Within MACE-MPA-0 (machine-learned potential), Sn substituting for Sb in Th2SbN2 in I4/mmm (under -2% of biaxial strain in the (001) plane, 1 in 5) is found to have a substitution energy of 0.65 eV. The $\mathrm{As_{S}}$ defect (site 1 of 3) in a sheet of Sn$_{2}$TaS$_{3}$Se$_{3}$ (1/9 substitution) was studied in SevenNet-l3i5 (machine-learned potential), where its substitution energy equals 1.03 eV. P substituting for Te (next to 3 Mg and 1 Zn) in MgZnTe2 in P3m1 (1 in 18) was studied in revPBE+D3(BJ) (remark: doubtful: it includes the strain energy of another functional's geometry), where its substitution energy equals 1.53 eV. Within PBE, N substituting for O in alpha-quartz SiO2 in P3121 (1 in 18) is found to have a substitution energy of 5.20 eV. The $\mathrm{Mg_{Al}}$ defect (next to 2 N) in Al$_{2}$In$_{2}$N$_{3}$P in No. 25 (1/8 substitution) was studied in PBEsol, where its substitution energy equals 0.42 eV. Within PBE+D3(BJ), Pb substituting for In in InGa3Se3S in P3m1 (1 in 4) is found to have a substitution energy of 1.54 eV. Within PET-OMat-S (machine-learned potential), the $\mathrm{Ti_{Hf}}$ defect in HfTe$_{2}$ (hafnium(IV) telluride) in No. 164 (1/9 substitution) (remark: doubtful: it includes the strain energy of another functional's geometry) is found to have a substitution energy of 0.50 eV. Within PBE, the $\mathrm{Ti_{Hf}}$ defect in HfNb$_{3}$C$_{4}$ (hafnium niobium carbide) in No. 166 (1/4 substitution) is found to have a substitution energy of 0.32 eV. The $\mathrm{F_{O}}$ defect (next to 3 Mg and 3 Zn) in MgZnO$_{2}$ (magnesium zinc oxide) in No. 166 (1/16 substitution) was studied in SevenNet-l3i5+D3(BJ) (machine-learned potential), where its substitution energy equals 0.71 eV. Within PBEsol, the $\mathrm{Ge_{Al}}$ defect in 211 MAX phase AlNb$_{2}$C (1/8 substitution) (remark: doubtful: it includes the strain energy of another functional's geometry) is found to have a substitution energy of -0.06 eV. The $\mathrm{P_{Te}}$ defect in a sheet of BiSbSe$_{2}$Te (1/7 substitution) was studied in LDA (remark: doubtful: it includes the strain energy of another functional's geometry), where its substitution energy equals 1.37 eV. Within PBEsol, the $\mathrm{Nb_{Ti}}$ defect in Ba$_{2}$SnTiO$_{6}$ (barium tin titanium oxide) in No. 225 (1/4 substitution) (remark: doubtful: it includes the strain energy of another functional's geometry) is found to have a substitution energy of 1.96 eV. The $\mathrm{Mo_{Ta}}$ defect (site 1 of 2) in Hf$_{2}$Ta$_{3}$NbC$_{6}$ (hafnium tantalum niobium carbide) in No. 10 (1/6 substitution) was studied in PBEsol, where its substitution energy equals 1.61 eV. The $\mathrm{Si_{Al}}$ defect (site 2 of 4) in Al$_{4}$InAs$_{4}$Sb in No. 44 (1/12 substitution) was studied in PBEsol (remark: doubtful: it includes the strain energy of another functional's geometry), where its substitution energy equals 1.58 eV. The $\mathrm{Sb_{Te}}$ defect in BiCuOTe in No. 129 (1/8 substitution) was studied in SCAN (remark: doubtful: it includes the strain energy of another functional's geometry), where its substitution energy equals 0.62 eV. The $\mathrm{Sb_{S}}$ defect (site 1 of 6) in Cd$_{5}$HgS$_{6}$ (cadmium mercury sulfide) in No. 156 (1/18 substitution) was studied in PBEsol, where its substitution energy equals 2.64 eV.